First-principles data

Q: What does DFT (PBEsol) give for the Ti_Cd defect in CdCN2 (#166) (1/16 substitution)?
A: The total magnetic moment per cell is 1.969 μ_B and the maximum local spin moment is 1.052 μ_B.

Task: estimate the r2SCAN meta-GGA result for Mn substituting for Mg in chalcopyrite MgSiAs2 (I-42d) (1 in 10).
Answer: total magnetic moment per cell 5 μ_B and maximum local spin moment 4.364 μ_B

Q: What does r2SCAN meta-GGA give for the P_Si defect (site 1 of 2) in CsSiTe3 (#9) (1/8 substitution) (remark: doubtful)?
A: The total magnetic moment per cell is 0.333 μ_B and the maximum local spin moment is 0.071 μ_B.

Task: estimate the HSE06 hybrid DFT result for the V_Mn (q = 0) defect in MnPd7 (#225) (32 atoms/cell) (remark: not the ground state; doubtful).
Answer: total magnetic moment per cell 24.97 μ_B

Q: What does DFT (PBEsol) give for Ag substituting for Cd in CdInGaO4 (Cm) (1 in 4)?
A: The total magnetic moment per cell is 0.938 μ_B and the maximum local spin moment is 0.395 μ_B.

Q: What does r2SCAN meta-GGA give for the V_Po (q = 0) defect in Cs2PoBr6 (#225) (36 atoms/cell)?
A: The total magnetic moment per cell is 4 μ_B and the maximum local spin moment is 0.604 μ_B.

Task: estimate the DFT (PBEsol) result for F substituting for O (site 4 of 4) in CaCuW2O8 (P-1) (1 in 32).
Answer: total magnetic moment per cell 3 μ_B and maximum local spin moment 0.489 μ_B

Q: What does TASK give for the Se_Ga defect in orthorhombic perovskite LaGaO3 (1/8 substitution)?
A: The total magnetic moment per cell is 1 μ_B and the maximum local spin moment is 0.470 μ_B.

Q: What does OFR2 give for a neutral O vacancy (4-fold site) in FeBiO4 (Cmmm) (24-atom cell) (remark: doubtful: a label or description may not fit the structure that was computed)?
A: The total magnetic moment per cell is 18.46 μ_B.

Q: What does DFT (PBEsol) give for the Pt_V defect in tetragonal LaVO4 (doped with 25% platinum)?
A: The total magnetic moment per cell is 1 μ_B and the maximum local spin moment is 0.298 μ_B.

Q: What does mBEEF give for a neutral Zn-on-Al antisite (site 2 of 2) in ZnAl2SnO6 (R3) (40-atom cell)?
A: The total magnetic moment per cell is 1 μ_B and the maximum local spin moment is 0.101 μ_B.

Q: What does r2SCAN meta-GGA give for the Cr_Si defect in MgSiO3 ilmenite (1/8 substitution)?
A: The total magnetic moment per cell is 2 μ_B and the maximum local spin moment is 1.829 μ_B.

Task: estimate the PBEsol+U result for a neutral Fe vacancy in LiTl2FeF6 (Fm-3m) (40-atom cell).
Answer: total magnetic moment per cell 16 μ_B and maximum local spin moment 4.243 μ_B

Task: estimate the DFT-LDA result for the V_I (q = 0) defect (next to 3 K and 3 Rb) in RbK2I3 (#164) (24 atoms/cell) (remark: doubtful: the moment doesn't fit the electron count, so bands are partly filled on this k-mesh).
Answer: total magnetic moment per cell 0.889 μ_B and maximum local spin moment 0.026 μ_B

Task: estimate the AM05 result for the Cu_Hg defect in MgHgZn2S4 (#121) (1/4 substitution) (remark: doubtful).
Answer: total magnetic moment per cell 0.402 μ_B and maximum local spin moment 0.146 μ_B

Task: estimate the DFT-LDA result for the S_N defect (site 1 of 2) in CoN2O2I (#62) (1/16 substitution).
Answer: total magnetic moment per cell 1 μ_B and maximum local spin moment 0.299 μ_B